Q: What does r2SCAN+rVV10 give for PtO₂(100) (Pnnm)/Ge(110) (Fd3̄m)?
A: The ideal work of separation is 3.13 J m⁻², the minimum interfacial distance is 1.81 Å and the interface dipole potential is 2.01 eV.

Q: What does r2SCAN with HSE06 band edges give for Sm on InGaP2(110) (remark: this method failed a lab check: a barrier's change between two contacts on one III–V crystal; this method failed a lab check: a barrier's change between two nitrides or other such compounds on Si or Ge; 4f levels left out)?
A: The n-type SBH is 0.755 eV and the p-type SBH is 0.978 eV.

Task: estimate the r2SCAN+rVV10 with HSE06 band edges result for Pmc21 AlGaN2(100) [wurtzite (11-20)] on Cmc21 Ca3Ti2O7(110).
Answer: VBO (AlGaN₂ − Ca₃Ti₂O₇) 1.16 eV and CBO (AlGaN₂ − Ca₃Ti₂O₇) 1.52 eV

Task: estimate the r2SCAN+rVV10 result for SnO(001) (P4/nmm)/SrTiO₃(100) (Pm3̄m).
Answer: ideal work of separation 0.579 J m⁻², minimum interfacial distance 3.03 Å and interface dipole potential -1.05 eV

Q: What does r2SCAN+rVV10 with HSE06 band edges give for 1L-MoSi₂N₄/1L-MoTe₂?
A: The CBO (MoSi₂N₄ − MoTe₂) is 0.0749 eV.

Task: estimate the r2SCAN+rVV10 result for K(110) (Im3̄m)/RbO(011) (Immm).
Answer: minimum interfacial distance 2.62 Å and interface dipole potential 1.39 eV

Task: estimate the r2SCAN+rVV10 result for bilayer ZnSeO₃(H₂O) (remark: this method failed a lab check: normal stiffness).
Answer: perpendicular interlayer spring constant per unit area (k⊥) 57.5 GPa/nm

Q: What does r2SCAN+rVV10 give for C2/m AlNbO4(001) on Fm-3m MgSe(100)?
A: The ideal work of separation is 0.352 J m⁻², the minimum interfacial distance is 2.31 Å and the interface dipole potential is -0.760 eV.

Task: estimate the r2SCAN+rVV10 result for P63/mmc Pm(0001) on Pn-3m SiC2N4(111).
Answer: minimum interfacial distance 2.29 Å

Task: estimate the r2SCAN+rVV10 result for Cu₂MgSiS₄(010) (Pmn2₁)/SrTiO₃(100) (Pm3̄m).
Answer: ideal work of separation 0.558 J m⁻², minimum interfacial distance 1.97 Å and interface dipole potential 0.146 eV

Q: What does r2SCAN+rVV10 give for P-3m1 PtSe2(0001) on R-3m LiCoO2(0001)?
A: The minimum interfacial distance is 2.56 Å and the interface dipole potential is 2.63 eV.

Q: What does r2SCAN+rVV10 give for PtTe2 on In2Se3-up (remark: unreliable, as it has next to no gap)?
A: The binding energy per unit area is 15.0 meV Å⁻², the interlayer distance is 3.53 Å and the interface dipole energy is -0.409 eV.

Task: estimate the r2SCAN+rVV10 with HSE06 band edges result for TiAlN₂(001) (P4/mmm) [rock salt (100)] on top of Y₂GeO₅(101̄) (C2/c) (remark: this method failed a lab check: a barrier's change between two metals on one substrate).
Answer: n-type SBH 0.520 eV and p-type SBH 5.34 eV

Q: What does r2SCAN+rVV10 give for BaTiO₃(110) (P4mm)/BaCu₂Se₂(100) (Pnma)?
A: The ideal work of separation is 1.48 J m⁻², the minimum interfacial distance is 2.51 Å and the interface dipole potential is -0.209 eV.

Q: What does r2SCAN+rVV10 give for YCu₅(101̄0) (P6/mmm)/ZnS(110) (F4̄3m)?
A: The minimum interfacial distance is 2.35 Å and the interface dipole potential is -1.02 eV.

Task: estimate the r2SCAN+rVV10 result for ZrTe(101̄1) (P6̄m2)/Ta₃N₅(001) (Cmcm) (remark: this method failed a lab check: work of separation).
Answer: ideal work of separation 3.39 J m⁻²